r2SCAN+rVV10 gives Hg$_2$AgYCaSrO$_6$ (P2$_1$/m) a decomposition energy (negative if stable) of 35 meV per atom.
r2SCAN+rVV10 predicts that ZnBeSe2 (Pmn21) has a decomposition energy (negative if stable) of 34 meV per atom.
DFT-HSE06 predicts that PbAl$_7$Ga$_7$CdAs$_{16}$ (C2) has a decomposition energy (negative if stable) of 27 meV per atom.
DFT-r2SCAN predicts that dinickel boride (Ni$_2$B) (Fddd) has a decomposition energy (negative if stable) of 24 meV per atom and a N(E$_F$) of 0.62 per eV per atom.
r2SCAN+rVV10 predicts that thallium arsenic selenide (Tl$_3$AsSe$_3$) (R3m) has a decomposition energy (negative if stable) of -24 meV per atom.
r2SCAN+rVV10 predicts that Cr22VReO72 (Pm) has a decomposition energy (negative if stable) of 56 meV per atom.
DFT-r2SCAN predicts that BaBePO$_4$F (P2$_1$/c) has a decomposition energy (negative if stable) of 32 meV per atom.
DFT-r2SCAN predicts that B$_2$TeO$_6$ (R-3) has a decomposition energy (negative if stable) of 35 meV per atom.